## tetragonal MoCo2Al intermetallic [No. 123], (110) surface plane, t_film = 7.6 Å
HISS results
remark: doubtful: it includes the strain energy of another functional's geometry
E_surf: 3.1 J/m2

## hexagonal Ba2SrAu6 intermetallic [No. 191], (10-10) surface plane, t_film = 7.1 Å
HSE06 hybrid DFT results
remark: doubtful: it includes the strain energy of another functional's geometry
E_surf: 0.7 J/m2

## tetragonal NbNi2 intermetallic [No. 139], (001) surface plane, t_film = 3.9 Å
r2SCAN meta-GGA results
E_surf: 2.6 J/m2

## rhombohedral Pd3Sn4 intermetallic [No. 166], (10-11) surface plane, t_film = 3.7 Å
r2SCAN meta-GGA results
E_surf: 0.8 J/m2

## monoclinic TiNiAl6 intermetallic [No. 12], (010) surface plane, t_film = 5.9 Å
PET-OMat-S (machine-learned potential) results
E_surf: 1.3 J/m2

## TlPS3 [Immm], (110) surface, 5.1 Å film
optB88-vdW results
remark: doubtful: it includes the strain energy of another functional's geometry
E_surf: 0.2 J/m2

## hexagonal AuAg intermetallic [No. 187], (11-20) surface plane, t_film = 8.6 Å
EAM (force field) results
E_surf: 1.1 J/m2

## UWC2 [Pnma], (001) surface, 11.0 Å film
SG4 results
remark: doubtful: it includes the strain energy of another functional's geometry
E_surf: 3.5 J/m2

## trigonal TlMnAsI6 (11-20) [No. 149], t_film = 7.3 Å
r2SCAN meta-GGA results
remark: doubtful: it includes the strain energy of another functional's geometry
E_surf: 0.0 J/m2

## gamma-LiFeO2 (001) [No. 141], t_film = 6.1 Å
r2SCAN+rVV10 results
remark: doubtful: it includes the strain energy of another functional's geometry
E_surf: 1.1 J/m2

## BaSrCa2Sb2O [I4mm], (100) surface, 12.0 Å film
DFT (PBEsol) results
E_surf: 0.9 J/m2

## CaSc4Zn5 [P4/mmm], (110) surface, 4.7 Å film
PET-OMAD-S (machine-learned potential) results
E_surf: 1.1 J/m2